First-principles data

Q: What does r2SCAN give for an O atom (bonded to 3 In and 1 Ga; 3.95 Å from the defect) at interstitial H (charge -1; as a hydroxyl; nearest metals Ga at 2.4 Å, Ga at 2.6 Å, Zn at 2.6 Å, In at 2.7 Å and In at 2.8 Å) in amorphous multicomponent oxide with In, Ga and Zn cations in a mole ratio of 5:1:3 (remark: such values missed their lab check; a learned potential made the glass; it may ionize in a larger cell; metals trap two of the electrons, and in HSE06 such forms are almost never as stable as charge +1; includes a lasting rearrangement of the glass)?
A: The ¹⁷O quadrupolar coupling constant C_Q is 2.20 MHz and the η (EFG) is 0.22.

Task: estimate the HSE06 on r2SCAN geometries result for an O atom (bonded to 4 Zn; 3.23 Å from the defect) at interstitial H (charge -1; as a hydroxyl; nearest metals In at 2.5 Å, In at 2.5 Å, In at 2.6 Å, Zn at 2.9 Å and Ga at 3.1 Å) in non-crystalline InGaZnO4 (remark: such values missed their lab check; a learned potential made the glass; metals trap two of the electrons, and in HSE06 such forms are almost never as stable as charge +1; includes a lasting rearrangement of the glass).
Answer: ¹⁷O quadrupolar coupling constant C_Q 2.45 MHz